Computed values

Nb6Mo5Rh (space group Immm), (001) surface, 6.8 Å film; HSE06; electron work function: 4.74 eV